Calculated properties

r²SCAN gives Mg at the fcc Cu Σ7 (321)[-111] symmetric tilt GB (ground-state solute position, one solute per 0.96 nm² of boundary) a shortest Mg-Cu distance from the solute of 2.56 Å, a net atomic charge of the Mg solute (Bader) of 1.60 e and a V_Voronoi of the Mg solute of 14.3 Å^3.